DFT results

Q: What does r²SCAN+rVV10 give for the reaction H* + H* → H2(g) (recombinative desorption; both atoms leave one Ge atom) with both atoms from the first of two neighbouring top atoms that aren't dimerised (GeH-H and GeH-H) on H-covered Si(001)-2×1, with its top layer of Ge (2.36 nm² cell) (remark: this method missed its lab check on barriers)?
A: The activation energy is 1.67 eV and the reverse barrier height with respect to the products in their adsorbed state is 0.51 eV.

Task: estimate the r²SCAN+rVV10 result for one triplet O2 molecule in amorphous SiO2 (at one cell's lowest site, centred 3.11 Å from the nearest atom of the undisturbed glass, closest contact O to O 3.08 Å) (remark: not checked against measurements; a learned potential made the glass; the search can miss sites where the gas takes an electron or reacts).
Answer: solution energy E_sol (gas-phase reference, negative = bound) -0.31 eV and change in zero-point energy on dissolution 0.02 eV

Task: estimate the DFT-r2SCAN result for substitutional Hf on the Cu site at the maximum of the generalized stacking fault energy (GSFE) curve for 1/6[11-2] slip on the (111) plane in Cu (Fm-3m).
Answer: Bader charge of Hf at the site nearest the fault plane 1.56 e, d_min(Hf–X) at the site nearest the fault plane, X = any neighboring atom 2.582 angstrom, QTAIM charge of Hf at a site remote from the fault 1.55 e, shortest bond length of Hf in the bulk-like region away from the fault 2.607 angstrom and V_rel (far from the fault) 10.8 Å³

Q: What does harmonic transition-state theory on RPBE//rev-vdW-DF2 give for Al(CH3CH(CH2)CH3)2 + RhCl(CO)2 → Al(CH3CH(CH2)CH3)2Cl + Rh(CO)2 (all species adsorbed, RhAl(110), Al/Rh termination) (remark: an adsorbate has partly split)?
A: The log10(k_rev/s⁻¹) at 300 °C, per site at unit coverages is 2.5.

Task: estimate the RPBE on PBEsol geometries result for interstitial O at the 1/2⟨111⟩ screw dislocation in Ta (Im-3m) (Burgers vector 1/2⟨111⟩, line along ⟨111⟩, one defect per 8.5 Å of line) (remark: the same calculation in r2SCAN missed its lab check; may be wrong, to judge by measurements).
Answer: segregation energy to the dislocation, sign chosen so that positive means attraction 0.28 eV

Q: What does a collision-limit estimate on ωB97M-V//PBE0-D3(BJ) give for the gas-phase reaction GeMe3Et → GeMe2Et + Me (remark: not checked against measurements)?
A: The upper-limit estimate of log10(k∞ / s⁻¹) at T = 200 °C is -18.4, the upper-limit estimate of log10(k∞ / s⁻¹) at T = 300 °C is -11.9 and the upper-limit estimate of log10(k∞ / s⁻¹) at T = 400 °C is -7.4.

Task: estimate the DFT-r2SCAN result for rhodium at the hafnium position (Rh_Hf) in baddeleyite-type HfO2.
Answer: d_min(Rh–O), q = +2 1.88 angstrom, displacement of Rh from the lattice site in charge state +2 0.21 angstrom, d_min(Rh–O), q = -1 1.99 angstrom, displacement of Rh from the lattice site in charge state -1 0.28 angstrom, d_min(Rh–O), q = -3 1.99 angstrom and displacement of Rh from the lattice site in charge state -3 0.90 angstrom

Q: What does r²SCAN-D4//PBE0-D3(BJ) give for the gas-phase reaction HfCp2Me2 + NH3 → HfCpMe2(NH2) + CpH (remark: not checked against measurements; the barrier from the reactants' complex may be much higher)?
A: The Δ‡H (one step, 298 K, from separated reactants) is 120.4 kJ/mol.

Task: estimate the B3LYP-D4/C-PCM with no outer waters result for [Al(C2H3O2)3(H2O)3] in water (octahedral, singlet, ligand bound by 3 carboxyl O; ligand, in any protonation state: acetate).
Answer: aluminum–carboxyl oxygen bond length 1.883 angstrom, d_min(Al–OH2) 1.935 angstrom and longest Al–water bond distance 1.945 angstrom

Q: What does HSE06 on r²SCAN+rVV10 geometries give for a rutile TiO2 supercell of 8 formula units with 1 Ti replaced by Be and another 1 Be added interstitially (lowest-energy config. found, stress σ = 0, s.g. P1) (remark: not checked against measurements; the rutile cell is partly reconstructed)?
A: The calculated bandgap energy is 3.9 eV.

Task: estimate the r²SCAN+rVV10 result for a pseudomorphic Pt overlayer on single-layer WSe2.
Answer: biaxial coherency strain relative to the film's own unstrained face-centered cubic (111) plane (positive in tension) 18.9 %

Q: What does B3LYP-D4/C-PCM give for neutral Si–O bond hydrolysis in Si(OH)3–OSiH3 (SiO2 cluster model) in water (pure water, 6 explicit water molecules added, via the associative pathway) (remark: this method missed its lab check)?
A: The Gibbs energy change at 25 °C on going from the structure at the foot of the ωB97M-V barrier to the one at its top is 77.0 kJ/mol.